| Crystal | Case | Functional | Remark | I<sub>IR</sub> per cell (E ⊥ surface) [km/mol] |
|---|---|---|---|---|
| α-cristobalite SiO2(101) with 4.9 single silanols per nm² | band of the O-H stretch of hydrogen-bonded OH bonded to Si (the lower in wavenumber of 2 such; one mode per cell) at the reacting site after the step O-MoCl4* + H2O → O-MoCl3(OH)* + HCl (earlier: MoCl5 binds at O-H and loses Cl as HCl), 1.6 nm² cell | PBEsol | not checked against measurements; the product may have lower forms | 120 |